According to AM05, Hf5Te4 (I4/m) has a density of electronic states g(E) within roughly 0.4 eV on either side of the Fermi level of 0.582 states/eV per atom.
At the DFT (PBEsol) level, PtAu (Pmmn) shows a density of electronic states g(E) within roughly 0.4 eV on either side of the Fermi level of 0.976 states/eV per atom, a GH of 42.82 GPa, an E_VRH of 120.8 GPa, a Poisson's ratio (Hill) of 0.410, an isotropic aggregate VP of 3.715 km/s and a polycrystalline transverse sound velocity of 1.450 km/s.
According to r2SCAN+D3(BJ), a neutral Cs vacancy defect in cesium hexafluoroiridate(IV) (Fm-3m) (periodic cell with 36 atoms) has a density of electronic states g(E) within roughly 0.4 eV on either side of the Fermi level of 0.404 states/eV per atom, a spin polarization around the Fermi energy of -71.27 %, a cell spin magnetic moment of 5 μ_B and a maximum atom-resolved spin moment of 0.717 μ_B.
At the DFT (PBEsol) level, an In atom occupying a Si lattice site (4-fold site) in Ca2Rh4AlSi3 (C222) (1/9 substitution) (remark: doubtful: it relaxed to a cell whose proportions differ from the given one's by over 8%) shows a density of electronic states g(E) within roughly 0.4 eV on either side of the Fermi level of 0.431 states/eV per atom.